According to vdW-DF-cx, rhombohedral Pb3AsPO8 (R3m) has a calculated band gap of 2.96 eV.